{"formula": "SrCuGe3", "sg": "I4mm", "xc": "SevenNet-0 (machine-learned potential)", "wavenumber of the lowest-lying optical phonon at the Brillouin zone centre (negative if imaginary) [1/cm]": 58.82}